Calculated properties

According to r2SCAN meta-GGA, triclinic AlGaSTeSe in P1, #1 ((100) biaxial strain, ε = -0.5%) has a hole effective mass (harmonic mean over directions) of 0.678 m₀, an optical transition energy (median) of 5.514 eV, an energy difference ΔE with respect to the unstrained lattice of 0.400 meV per atom and a mean in-plane stress σ<sub>∥</sub> (positive = tensile) of -0.406 GPa.
At the HSE06 hybrid DFT level, trigonal Ti<sub>3</sub>Pt<sub>2</sub>Si<sub>4</sub> in P3m1, #156 shows a theoretical energy band gap of 0.0 eV.
According to PET-OMat-S (machine-learned potential), tetragonal Ir<sub>4</sub>WMoSi<sub>2</sub> in P4/mmm, #123 has a lowest Γ-point phonon frequency excluding acoustic modes (imaginary reported as negative) of 16.67 cm-1.
According to TPSS, calcite-type iron borate has a net magnetization of 0.0 μB/atom.
At the PET-OMAD-S+D3(BJ) (machine-learned potential) level, trigonal Zn<sub>2</sub>Cd<sub>3</sub>MgSe<sub>6</sub> in P3m1, #156 shows an incompressibility of 57 GPa.
According to rev-vdW-DF2, monoclinic Al<sub>2</sub>Tl<sub>2</sub>Se<sub>3</sub>Te in Pm, #6 has a volume per atom of 29 A^3/atom.
According to DFT-LDA, rhombohedral carbon dioxide in R-3c, #167 (pressure: 1 GPa) has a theoretical energy band gap of 7.0 eV.
According to PET-OMat-S (machine-learned potential), trigonal Al<sub>5</sub>Ga<sub>3</sub>N<sub>7</sub>P in P3m1, #156 has a volume per atom of 12 A^3/atom.